Simulation summary

crystal; space group; system; theory; remark; result
Pd2CaGe2; I4/mmm, tetragonal; r²SCAN geometry; r²SCAN+SOC; -; "specific Sharvin conductance, (001) plane 0.619 ×10¹⁵ S/m²; specific Sharvin conductance, (100) plane 0.669 ×10¹⁵ S/m²; specific Sharvin conductance, (110) plane 0.659 ×10¹⁵ S/m²; specific Sharvin conductance, (101) plane 0.676 ×10¹⁵ S/m²; specific Sharvin conductance, (111) plane 0.673 ×10¹⁵ S/m²"
Sr2LiGe3; Pnnm, orthorhombic; after r2SCAN structural relaxation, unit cell with c < a < b; r²SCAN+SOC; -; specific Sharvin conductance, (111) plane 0.234 ×10¹⁵ S/m²
fcc elemental lead; -; -; LAK; "not checked against measurements; the lattice has imaginary phonons at 295 K in one or more functionals"; "specific Sharvin conductance, (001) plane 0.950 ×10¹⁵ S/m²; specific Sharvin conductance, (110) plane 0.860 ×10¹⁵ S/m²; specific Sharvin conductance, (111) plane 0.907 ×10¹⁵ S/m²; ⟨G/A⟩ in the ballistic limit, averaged over all plane normals 0.906 ×10¹⁵ S/m²"
CaPdIn4; Cmcm; r2SCAN structure, axes a < c < b; r²SCAN+SOC; -; "specific Sharvin conductance, (001) plane 0.427 ×10¹⁵ S/m²; specific Sharvin conductance, (100) plane 0.516 ×10¹⁵ S/m²; specific Sharvin conductance, (010) plane 0.382 ×10¹⁵ S/m²; specific Sharvin conductance, (110) plane 0.513 ×10¹⁵ S/m²; specific Sharvin conductance, (101) plane 0.493 ×10¹⁵ S/m²; specific Sharvin conductance, (011) plane 0.436 ×10¹⁵ S/m²"
MnP-type nickel monosilicide; -; -; HSE06 hybrid DFT; not checked against measurements; "specific Sharvin conductance, (111) plane 0.616 ×10¹⁵ S/m²; ⟨G/A⟩ in the ballistic limit, averaged over all plane normals 0.598 ×10¹⁵ S/m²"
PdLa; Cmcm, orthorhombic; -; r²SCAN+SOC; not checked against measurements; "specific Sharvin conductance, (111) plane 0.653 ×10¹⁵ S/m²; ⟨G/A⟩ in the ballistic limit, averaged over all plane normals 0.606 ×10¹⁵ S/m²"
Rh3Nb; P63/mmc, hexagonal; -; r²SCAN+SOC; not checked against measurements; "specific Sharvin conductance, (0001) plane 0.791 ×10¹⁵ S/m²; specific Sharvin conductance, (10-10) plane 0.734 ×10¹⁵ S/m²; specific Sharvin conductance, (11-20) plane 0.729 ×10¹⁵ S/m²; specific Sharvin conductance, (10-11) plane 0.847 ×10¹⁵ S/m²; ⟨G/A⟩ in the ballistic limit, averaged over all plane normals 0.802 ×10¹⁵ S/m²"
CaPdIn2; Cmcm; r2SCAN structure, axes a < c < b; r2SCAN meta-GGA; -; specific Sharvin conductance, (111) plane 0.482 ×10¹⁵ S/m²
Ru3YB2; P6/mmm, hexagonal; r²SCAN geometry; r2SCAN meta-GGA; -; "specific Sharvin conductance, (0001) plane 0.771 ×10¹⁵ S/m²; specific Sharvin conductance, (10-10) plane 0.591 ×10¹⁵ S/m²; specific Sharvin conductance, (11-20) plane 0.591 ×10¹⁵ S/m²; specific Sharvin conductance, (10-11) plane 0.741 ×10¹⁵ S/m²"
rock-salt YS; Fm-3m; r2SCAN structure; DFT (PBEsol); -; "specific Sharvin conductance, (001) plane 0.698 ×10¹⁵ S/m²; specific Sharvin conductance, (110) plane 0.762 ×10¹⁵ S/m²; specific Sharvin conductance, (111) plane 0.785 ×10¹⁵ S/m²"
Heusler Ni2HfAl; Fm-3m; r2SCAN structure; r2SCAN meta-GGA; -; "specific Sharvin conductance, (001) plane 0.693 ×10¹⁵ S/m²; specific Sharvin conductance, (110) plane 0.792 ×10¹⁵ S/m²; specific Sharvin conductance, (111) plane 0.856 ×10¹⁵ S/m²"
Pt3Sb2; Ibam; r2SCAN structure, axes c < a < b; HSE06 hybrid DFT; -; specific Sharvin conductance, (111) plane 0.312 ×10¹⁵ S/m²
RhLaSi; P213, cubic; r²SCAN geometry; DFT (PBEsol); -; "specific Sharvin conductance, (001) plane 0.194 ×10¹⁵ S/m²; specific Sharvin conductance, (110) plane 0.196 ×10¹⁵ S/m²; specific Sharvin conductance, (111) plane 0.200 ×10¹⁵ S/m²"
ZnZr5Sb3; P63/mcm, hexagonal; r²SCAN geometry; HSE06 hybrid DFT; -; "specific Sharvin conductance, (0001) plane 0.254 ×10¹⁵ S/m²; specific Sharvin conductance, (10-10) plane 0.235 ×10¹⁵ S/m²; specific Sharvin conductance, (11-20) plane 0.239 ×10¹⁵ S/m²; specific Sharvin conductance, (10-11) plane 0.265 ×10¹⁵ S/m²"
Heusler Pd2ZrAl; Fm-3m; -; DFT (PBEsol); "not checked against measurements; the lattice has imaginary phonons at 295 K in one or more functionals"; "specific Sharvin conductance, (001) plane 0.615 ×10¹⁵ S/m²; specific Sharvin conductance, (110) plane 0.683 ×10¹⁵ S/m²; specific Sharvin conductance, (111) plane 0.736 ×10¹⁵ S/m²; ⟨G/A⟩ in the ballistic limit, averaged over all plane normals 0.687 ×10¹⁵ S/m²"
CoVB3; Cmcm, orthorhombic; after r2SCAN structural relaxation, unit cell with c < a < b; LAK; -; "specific Sharvin conductance, (001) plane 0.652 ×10¹⁵ S/m²; specific Sharvin conductance, (100) plane 0.636 ×10¹⁵ S/m²; specific Sharvin conductance, (010) plane 0.337 ×10¹⁵ S/m²; specific Sharvin conductance, (110) plane 0.628 ×10¹⁵ S/m²; specific Sharvin conductance, (101) plane 0.618 ×10¹⁵ S/m²; specific Sharvin conductance, (011) plane 0.646 ×10¹⁵ S/m²"